## Cu₂ZnGeTeS₃ (No. 8)
r²SCAN results
formation energy: -0.44 eV/atom

## Zr₂CuSb₃ (No. 115)
r²SCAN results
formation energy: -0.53 eV/atom

## CsCu₂Se₃ (No. 63)
r2SCAN+rVV10 results
formation energy: -0.54 eV/atom

## Ru2Si3 (Pbcn)
r²SCAN results
formation energy: -0.62 eV/atom

## CdIn₂SiN₄ (No. 121)
r²SCAN results
formation energy: -0.39 eV/atom

## AgGaGeSe₄ (No. 82)
r2SCAN+rVV10 results
formation energy: -0.44 eV/atom

## CaCoGe2O6 (C2/c)
r²SCAN results
formation energy: -2.05 eV/atom

## La₄Ir₆O₁₉ (No. 197)
r²SCAN results
formation energy: -1.90 eV/atom

## AlTi₇F₂₄ (No. 2)
r2SCAN+U results
formation energy: -3.70 eV/atom

## Ag₂CdGeTe₃Se (No. 8)
r2SCAN+rVV10 results
formation energy: -0.20 eV/atom

## Zr2O(PO4)2 (Cmce)
r2SCAN+rVV10 results
formation energy: -3.12 eV/atom

## Rb₂WF₆ (No. 164)
r²SCAN results
formation energy: -2.91 eV/atom